We ran DFT-PBE on a 2D form of ordered Ge0.5Sn0.5Se2 (under an in-plane biaxial strain of +0.8%) and found that its ionisation energy is 5.90 eV.
We ran DFT-PBE on a sheet of GeI2 and found that its ionisation energy is 5.98 eV.
We ran AM05 on a sheet of InS (-1.2% uniaxial strain along a shortest lattice vector) and found that its ionisation energy is 6.34 eV.
When a 2D form of ordered SnS0.5Se0.5 (+3.2% in-plane uniaxial strain perpendicular to the shortest lattice vector, other dimensions fixed) is calculated with DFT-PBEsol, the ionisation energy is 4.62 eV.
When a 2D form of AsSbSTe2 (under an in-plane biaxial strain of +3.2%) is calculated with DFT (LDA) (remark: doubtful), the ionisation energy is 6.12 eV.
When a 2D form of stannous sulfide (SnS) is calculated with TPSS, the ionisation energy is 4.45 eV.
When a 2D form of ordered Hf0.5Zr0.5S2 (uniaxial strain of +1.2% parallel to the shortest primitive vector) is calculated with DFT (LDA), the ionisation energy is 6.60 eV.
When a 2D form of BiSb5Te9 (uniaxial strain of +2% in the sheet plane, transverse to the shortest primitive vector) is calculated with HSE06@PBE, the ionisation energy is 5.30 eV.